| formula | case | method | remark | quadrupole coupling C_Q of ¹⁷O [MHz] |
|---|---|---|---|---|
| a-InGaZnO<sub>4</sub> at a low density of 5.53 g/cm³ | O atom (bonded to 2 In and 1 Zn; 3.93 Å from the defect) at an O vacancy holding one H (charge -1; as H on metal; the missing O was bonded to 2 In and 1 Zn; nearest metals In at 2.0 Å, In at 2.1 Å, Zn at 2.7 Å, Zn at 3.5 Å and In at 3.6 Å) | HSE06 on r²SCAN geometries | such values missed their lab check; a learned potential made the glass; it may ionize in a larger cell; metals trap two of the electrons, and in HSE06 such forms are almost never as stable as charge +1 | 5.01 |
| In-Ga-Zn oxide (amorphous, 4:1:1 metal atomic ratio) | O atom (bonded to 3 In and 1 Ga at 1.92 to 2.35 Å), sample 4, generated by quenching, no defect introduced | HSE06 on r²SCAN geometries | such values missed their lab check; a learned potential made the glass; the sign means little, as η is near 1 | -3.33 |
| In-Ga-Zn oxide (amorphous, 1:1:2 metal atomic ratio) | O atom (bonded to 2 In and 1 Zn; to 2 In and 2 Zn without the defect; 2.21 Å from the defect) at an O vacancy (charge +2; the missing O was bonded to 1 In and 3 Zn; nearest metals In at 2.1 Å, Zn at 2.3 Å, Zn at 2.5 Å, Zn at 2.8 Å and Ga at 3.4 Å) | LAK on r²SCAN geometries | such values missed their lab check; a learned potential made the glass; the sign means little, as η is near 1 | -3.38 |
| amorphous InGaO_x (In/Ga = 3/1) | O atom (bonded to 4 In; 3.48 Å from the defect) at interstitial H (charge +1; as a hydroxyl; nearest metals In at 2.7 Å, In at 2.8 Å, In at 2.8 Å, Ga at 3.0 Å and In at 3.2 Å) | HSE06 on r²SCAN geometries | such values missed their lab check; a learned potential made the glass; includes a lasting rearrangement of the glass | 2.67 |